r2SCAN predicts that Y3CuGeS7 (P6_3, hexagonal) has a largest shear thickness coupling k2 of 28.3 %, a largest clamped film e31f of 1.88 C/m² and a largest harvesting figure of 17.4 GPa.
r2SCAN gives chalcopyrite ZnSiP2 a largest shear thickness coupling k2 of 0.0 %, a largest clamped film e31f of 0.10 C/m² and a largest harvesting figure of 0.1 GPa.
r2SCAN+rVV10 and r2SCAN gives La3Au3Sb4 (I-43d, cubic) a largest shear thickness coupling k2 of 1.8 %, a largest clamped film e31f of 0.49 C/m² and a largest harvesting figure of 1.0 GPa.
r2SCAN+U and HSE06 predicts that Ca2AlVO5 (Cm, monoclinic) has a largest shear thickness coupling k2 of 2.1 %, a largest clamped film e31f of 0.86 C/m² and a largest harvesting figure of 4.2 GPa.
r2SCAN predicts that Mg3ZnO4 (P-43m) has a largest shear thickness coupling k2 of 11.6 %, a largest clamped film e31f of 0.77 C/m² and a largest harvesting figure of 10.7 GPa.
r2SCAN+U and HSE06 predicts that Ba2FeGe2O7 (P-42_1m, tetragonal) has a largest shear thickness coupling k2 of 0.6 %, a largest clamped film e31f of 0.15 C/m² and a largest harvesting figure of 0.3 GPa.
r2SCAN gives CaCuRhF6 (P4_2nm, tetragonal) a largest shear thickness coupling k2 of 4.3 %, a largest clamped film e31f of 0.46 C/m² and a largest harvesting figure of 2.2 GPa.
r2SCAN gives AgGa3As2Se2 (P-4m2, tetragonal) a largest shear thickness coupling k2 of 0.0 %, a largest clamped film e31f of 0.03 C/m² and a largest harvesting figure of 0 GPa.